First-principles data

Calculations on a Zn atom (bonded to 4 O; to 3 O without the defect; 3.87 Å from the defect) at an O vacancy (charge +2; the missing O was bonded to 3 In; nearest metals In at 2.3 Å, In at 2.5 Å, In at 2.7 Å, Ga at 3.2 Å and Ga at 3.6 Å) in low-density non-crystalline InGaZnO₄ (mass density 4.75 g/cm³) with r2SCAN (remark: such values missed their lab check; a learned potential made the glass) yield a C_Q (e²qQ/h) of ⁶⁷Zn of -28.8 MHz and a η (EFG) of 0.58.